DFT (r2SCAN) predicts that calcium carbonate (No. 62) (biaxial ε∥ = +1.6%, (001) plane) (remark: doubtful) has a hole mass (harmonic mean over directions) of 2.803 m_e. DFT (PBE) gives CSi₃ (No. 115) a density of states within about 0.2 eV of the Fermi level of 0.110 states/eV per atom. PET-OMAD-S (machine-learned potential) predicts that Ge₃C (No. 31) (remark: without LO-TO splitting) has a top optical phonon of 620 cm-1. GFN1-xTB (tight binding) predicts that In₂Al₄As₄BiP (No. 156) (at a pressure of 3 GPa) has a volume of 24 Å³/atom.